DFT results

Compound; Space group; Case; Theory; Remark; Result
In3Al5PAs7; #8; Ge_{Al} defect (site 2 of 5), 1 in 15; HSE; -; theoretical gap between filled and empty levels 0.000 eV
Al5GaTe6; #8; -; r²SCAN+rVV10; doubtful; mean electron effective mass 0.29 electron masses
SrSiO3; Pm-3m; Rh substituting for Si, 1 in 8; DFT-LDA; -; "theoretical widest gap near the Fermi level 1.621 eV; theoretical gap between filled and empty levels 0.000 eV"
Y3PtAl3Ge2; #189; (10-10) surface, 18.0 Å film; GGA-PBEsol; -; surface energy 1.2 J/m²
NbCo2; #227; Au_{Nb} defect, 1 in 8; HISS; -; "spin polarisation near the Fermi level 18.87 %; largest spin moment on one atom 2.185 μB"
Zr4IrGa; #97; neutral Zr_{Ir} defect, 24-atom cell, from the pure elements; LAK; doubtful: it includes the strain energy of another functional's geometry; formation energy 3.4 eV
Hf3Ti2S2Se8; #12; sheet, 2 layers; r²SCAN+D3(BJ); -; cleavage energy 0.4 J/m²
In2Al5P4As3; #160; neutral P_{As} defect (site 1 of 3), 42-atom cell; r²SCAN; -; "mean outward shift of the defect site's first shell of neighbours -0.060 Å; largest shift of a host atom 0.072 Å"
SrCa5Se6; C2/m; (010) surface, 18.9 Å film; r²SCAN+D3(BJ); -; theoretical band gap 2.0 eV
Sr3Sn2O7; #63; In_{Sr} defect (5-fold site), 1 in 6; r²SCAN+D3(BJ)-ATM; doubtful; "net spin moment of the cell 0.375 μB; largest spin moment on one atom 0.128 μB"
famatinite Cu3SbS4; #121; In_{Cu} defect (site 2 of 2), 1 in 12; r²SCAN; -; substitution energy 0.1 eV
CuHg2GaTe4; #121; Sb_{Te} defect, 1 in 16; r²SCAN; -; substitution energy 0.8 eV
IrRhAl4; C2/m; (010) surface, 7.1 Å film; vdW-DF3-opt2; -; work function 4.7 eV
cubic LaMn7O12; -; Sn_{Mn} defect (4-fold site), 1 in 14; r²SCAN; -; "lattice constant a 7.511 Å; mean distance from the doped site to its 4 nearest neighbours 2.020 Å; change in volume per atom 2.181 %"
MgCd2Te3; Cc; Ag substituting for Cd (site 2 of 2), 1 in 12; AM05; doubtful: it includes the strain energy of another functional's geometry; substitution energy 1.5 eV
1T-TiTe2; P-3m1; sheet, 1 layer; r²SCAN+rVV10; doubtful: it includes the strain energy of another functional's geometry; formation energy -0.7 eV per atom